First-principles data

Crystal & Symmetry & System & Functional & Remark & Result \\
\hline
InGaZnO$_4$ in the amorphous state & - & In atom (with a share of the trapped electrons; neighbours O at 2.06, 2.10, 2.20 and 2.35 Å; nearest metal Ga at 2.63 Å; 2.16 Å from the defect) at an O vacancy (charge 0; the missing O was bonded to 1 In and 2 Ga; nearest metals Ga at 1.9 Å, In at 2.2 Å, Ga at 3.0 Å, In at 3.0 Å and Zn at 3.5 Å) & LAK ΔSCF on r2SCAN geometries & not checked against measurements; a learned potential made the glass; includes a lasting rearrangement of the glass & core-electron binding energy shift ΔCEBE of In 3d from the In mean in the defect-free film -0.43 eV \\
β-Si3N4 & P63/m & C on Si's site, charge -3, spin 1/2, about C1 symmetry, nucleus: Si with 4 N at 1.72 to 1.77 Å, 2.92 Å from the atom with the most spin & r2SCAN on HSE06 geometries & this charge is never the stable one & ∫(ρ↑ − ρ↓) dV over the atom's Voronoi cell 0.016 electrons \\
(NH$_2$ + H)/Si(100)-(2×1) (one pair per dimer, all NH$_2$ on one side of the row) & - & Br atom (no bond to the surface; accepting 2 H bonds from N) of reacted HBr (split into Br (with no bond to the surface) and H (on N)), coverage 0.85 per nm² & HSE06 ΔSCF on r2SCAN+rVV10 geometries & its lab check passed, but had no case like this; other products may be lower & Br 3d5/2 XPS binding energy referred to the vacuum level of the surface before adsorption and calibrated to a single measured peak 71.42 eV \\
amorphous Ga2O3 & - & O atom (bonded to 3 Ga at 1.91 to 1.95 Å), defect-free, quenched sample 3 & r²SCAN & such values missed their lab check; a learned potential made the glass; the sign means little, as η is near 1 & C_Q(¹⁷O) 4.08 MHz; quadrupolar asymmetry 0.93 \\
parallel bilayer of H-WTe2 on H-MoTe2 in AbA BcB stacking & - & sites lettered from the bottom, anions in capitals, strained to a common lattice & rev-vdW-DF2 & not checked against measurements & potential step ΔV (upper minus lower vacuum) -14.1 mV; ω$_{shear}$ (rigid layers) 14.9 1/cm; ω$_{LBM}$ (rigid layers) 23.3 1/cm \\
zinc-blende GaP & F-43m & Cr on Ga's site & DD-RSH-CAM & - & nearest-neighbour Cr–P distance, charge state -2 2.38 angstrom; off-center displacement of Cr (charge state -2) 0.04 angstrom \\
SiO$_2$(101) in the α-cristobalite phase functionalized with Si-H groups at 4.9 nm⁻² & - & reaction Si-H* + SiMe3(NMe2) → Si-SiMe3* + HNMe2 (SiMe3(NMe2) = (dimethylamino)trimethylsilane), 1.63 nm² cell & ωB97M-V//r2SCAN+rVV10 & r2SCAN+rVV10 missed its lab check on barriers & barrier height measured from the adsorbed state 1.89 eV; TS energy relative to separated reactants 1.40 eV \\
Co(0001): N$_2$* → 2 N* & - & - & optB88-vdW//rev-vdW-DF2 & the same calculation in rev-vdW-DF2 missed its lab check & activation energy from the adsorbed reactant 1.74 eV; apparent activation barrier, referenced to the gas-phase reactant 1.16 eV \\
ZnEt2 adsorbed on aminated monoclinic HfO2(001), with 3.8 bridging NH2 and 3.8 bridging OH per nm² & - & coverage 0.95 per nm², intact & r2SCAN+rVV10 & the surface is metastable, as it has a lower form & q$_{ads}$ (Bader, net) -0.04 e; E$_{vac}$(after adsorption) − E$_{vac}$(before adsorption) 0.38 eV \\
clean, unfunctionalized surface of amorphous Al$_2$O$_3$ & - & MoCl5 adsorbed, 1.11 nm² cell & HSE06-D3(BJ)//r2SCAN+rVV10 & not checked against measurements; one patch of a glass that a learned potential made; the adsorbed molecule has a nearly broken bond & energy change on adsorption of the intact molecule (negative if bound) -3.01 eV \\
the gas-phase dissociative ionization e⁻ + GeFCl2 → GeFCl⁺ + Cl + 2 e⁻ & - & - & PBE0-D3(BJ)//ωB97X-D3(BJ) & not checked against measurements & thermochemical onset at 0 K 12.53 eV \\
gas-phase dissociative ionization e⁻ + 1,4-C6H4(NH2)2 → C6H6N (SMILES Nc1cc[c]cc1) + NH2⁺ + 2 e⁻ & - & parent molecule: 1,4-diaminobenzene & PBE0-D3(BJ)//ωB97X-D3(BJ) & - & thermochemical onset at 0 K 15.46 eV \\
ε-TaN(10-11) surface reaction Ta(NH$_2$)I(ad) + H(ad) → Ta(NH$_2$)(ad) + HI(ad) (N termination) & - & - & r2SCAN+rVV10//rev-vdW-DF2 & the same calculation in rev-vdW-DF2 missed its lab check; only an estimate, as no saddle converged; the top lies below the separated reactants or products & activation barrier with respect to the separately adsorbed reactants 2.54 eV \\
the reaction SiF3N(CH3)2* → SiF2N(CH3)2* + F* on Si-terminated C49-TiSi2(021) (axes a < c < b) & - & - & harmonic transition-state theory on RPBE//rev-vdW-DF2 & DFT didn't follow the whole path; the reactant is unbound in this method, so this means little & log10 k$_{fwd}$ (s⁻¹) at 200 °C 1.8; log10 k$_{fwd}$ (s⁻¹) at 300 °C 3.4; log10 k$_{fwd}$ (s⁻¹) at 400 °C 4.6 \\
Ir(111)-(2×2) with 0.25 ML of O in fcc sites & - & N atom (in C10H28N5Ta; bonded to H, 2 C and Ta) of reacted Ta(NMe2)5 (split into C10H28N5Ta (on Ir and O) and 2 × H (on Ir)), coverage 0.98 per nm² & r2SCAN+rVV10 & other products may be lower & bond length d(N-H) 1.03 angstrom; bond length d(N-C) 1.48 angstrom; bond length d(N-Ta) 2.44 angstrom; vertical position with respect to the top non-H surface atom prior to adsorption 2.2 angstrom \\
MgO (magnesium oxide) & - & interstitial F atom ($\mathrm{F_{i}}$), charge -1 & GGA-PBEsol & - & separation between the fluorine atom and each of its 4 nearest magnesium atoms 1.88 angstrom; F–Mg stretching force constant for the 4 nearest Mg neighbors 8.7 eV/Å²; separation between the fluorine atom and each of its 4 nearest oxygen atoms 2.17 angstrom; F–O stretching force constant for the 4 nearest O neighbors 10.1 eV/Å² \\
the reaction AlH(CH3)I* → Al(CH3)I* + H* on Al/Sc-terminated Al3Sc(111) & - & - & harmonic transition-state theory on rev-vdW-DF2 & this method missed its lab check on barriers & log10 k$_{fwd}$ (s⁻¹) at 200 °C 13.0; log10 k$_{fwd}$ (s⁻¹) at 300 °C 13.0; log10 k$_{fwd}$ (s⁻¹) at 400 °C 13.1; log10 of the reverse rate constant in s⁻¹ at 300 °C, per site at unit coverages 10.1; log10 of the reactive sticking probability at 300 °C 0.0 \\
initially bare RuAl(110), after adsorbing 4.0 F per nm² & - & removal of one surface atom as AlF3(g), 1.00 nm² cell & r2SCAN+rVV10 & not checked against measurements; a rebuilt layer, which a real surface needn't reach; an upper bound; r2SCAN+rVV10's magnetism here may be an artefact & energy of removal at the most favourable site found, using surface ligands where any are needed 2.21 eV \\
near-interfacial V_O in an amorphous SiO$_2$/InGaZnO$_4$ bilayer, both layers amorphous & - & 2.2 Å into the amorphous InGaZnO4 from interface 2, total charge +2, reaction: H in the O vacancy + H on a nearby anion → the vacancy + H2 & HSE & one path at one site in one model; not checked against measurements & reverse activation energy 0.11 eV \\
MoP4 & C2/c & r2SCAN structure, axes a < c < b & r2SCAN + SOC + Boltzmann transport with a constant mean free path & not checked against measurements; its Fermi surface is small, so slight doping could change this greatly & three-axis average of the transverse orbital MR at a field-mean free path product of 100 T nm 3.4 %; three-axis average of the transverse orbital MR at a field-mean free path product of 1000 T nm 170 %; relative resistivity change from orbital motion in a longitudinal magnetic field, averaged over three axes at Bℓ = 100 T nm 0.63 %; relative resistivity change from orbital motion in a longitudinal magnetic field, averaged over three axes at Bℓ = 1000 T nm 8.1 % \\
wurtzite AlN & P63mc & Ga on Al's site next to O on N's site, charge +1 & r²SCAN & - & avg. Bader charge (2 Al sites, 3.9 Å from defect center) 2.41 e; avg. Bader charge (2 N sites, 3.9 Å from defect center) -2.41 e \\
bare Mo(110) & - & N atom (in C5H15N2Si; bonded to 2 C and Si, and to Mo of the surface) of reacted SiMe2(NMe2)2 (split into C5H15N2Si (on Mo) and CH3 (on Mo)), coverage 0.89 per nm² & r2SCAN+rVV10 & other products may be lower & shortest N-C bond distance 1.46 angstrom; longest N–C bond length 1.47 angstrom; bond length d(N-Si) 1.86 angstrom; nitrogen–molybdenum bond distance to the surface 2.29 angstrom; vertical position with respect to the top non-H surface atom prior to adsorption 2.3 angstrom \\
surface reaction Al(CH$_3$)(ads) + H(ads) → Al(ads) + CH$_4$(ads) on Al-terminated Al$_3$Ta(110) & - & - & harmonic transition-state theory on r2SCAN+rVV10//rev-vdW-DF2 & the same calculation in rev-vdW-DF2 missed its lab check on barriers & log10 of the reverse rate constant in s⁻¹ at 300 °C, per site at unit coverages -5.9 \\
vacancy-compensated Bi-doped Pca2₁ Hf$_{0.5}$Zr$_{0.5}$O$_2$, Bi on 18.8% of cation sites and vacancies on 4.69% of O sites & - & stress-free, one quasi-random Hf13Zr13Bi6O61 cell, single domain, axis 1 the long one and 3 along the polarization as counted from fluorite & r²SCAN & not checked against measurements; uncertain, as one strain is very soft & piezo coefficient d33 4.8 pm/V; piezo coefficient d31 2.2 pm/V; piezo coefficient d32 -11.9 pm/V; piezo coefficient d15 -0.9 pm/V; piezo coefficient d24 8.9 pm/V \\